DFT results

Q: What does PBE give for ZrHfSr2O6 (I4/m, #87) ((110) biaxial strain, ε = -1%)?
A: The elastic strain energy is 3.310 meV atom⁻¹ and the avg. in-plane stress (+ = tension) is -3.687 GPa.

Task: estimate the PET-OMat-S (machine-learned potential) result for WC-type NbN ((10-10) biaxial strain, ε = -3.6%).
Answer: elastic strain energy 69.74 meV atom⁻¹ and avg. in-plane stress (+ = tension) -29.97 GPa

Q: What does r2SCAN+rVV10 give for HfS3 (P21/m, #11) ((001) biaxial strain, ε = +4.5%)?
A: The elastic strain energy is 37.00 meV atom⁻¹ and the avg. in-plane stress (+ = tension) is 6.106 GPa.

Task: estimate the r2SCAN+D3(BJ) result for ordered Zr0.5Ti0.5Se2 (P2/m, #10) ((100) in-plane biaxial strain of +1.5%, no out-of-plane cell relaxation).
Answer: elastic strain energy 4.327 meV atom⁻¹ and avg. in-plane stress (+ = tension) 2.078 GPa